First-principles data

the Wannier-Mott model (on r2SCAN's masses and permittivity) gives MgCd2S3 [Cmc21] (remark: by the Wannier-Mott model) a calculated excitonic binding energy entering the optical bandgap of 0.10 eV.